vacancy-compensated Mg-doped Pca2₁ Hf₀.₅Zr₀.₅O₂, Mg on 6.25% of cation sites and vacancies on 3.12% of O sites, (111) film at -2% biaxial strain, one quasi-random Hf15Zr15Mg2O62 cell, uniform polarization reversal with oxygen crossing the cation planes, through Pbcm; r2SCAN (remark: not checked against measurements); switching barrier: 152.7 meV per formula unit; energy of the reversed state relative to the start, with the dopants left in place: 10.5 meV per formula unit; spontaneous polarization (half the charge switched along c): 70.0 μC/cm²
gaseous SnF3(NH2), name: amidotrifluorotin; binary-encounter-Bethe (BEB) theory on Hartree-Fock orbitals with an ωB97M-V threshold (remark: this method missed its lab check); peak total electron-impact ionization cross section: 7.74 Å²
initially bare Pd(111), after adsorbing 15.3 F per nm², reaction F(g) → F(surface), 0.79 nm² cell; rev-vdW-DF2//r2SCAN+rVV10 (remark: r2SCAN+rVV10 missed its lab check; a rebuilt layer, which a real surface needn't reach; its electronic state is in doubt; r2SCAN+rVV10's magnetism here may be an artefact); mean reaction energy (from zero up to this coverage): -3.13 eV
perovskite BaZrO3 with 1 In for Zr and 1 Ta for Zr in 8 formula units, lowest arrangement found, stress-free, space group P-1, pseudocubic axes a ≤ b ≤ c, single domain at 0 K and fixed strain; LDA (remark: not checked against measurements; its symmetry isn't settled); permittivity between fields of ±1 MV/cm (along a): 51.2; polarization induced by 1 MV/cm (along a): 4.45 μC/cm²; energy density stored at 1 MV/cm (along a): 2.21 J/cm³